DFT results

Task: estimate the r2SCAN shifted to the HSE06 gap result for RbNa2AgO2 (Pnnm).
Answer: RI at 589 nm (along a) 1.91, index of refraction for b-polarized light (589 nm) 1.96 and c-axis refractive index at 589 nm 1.87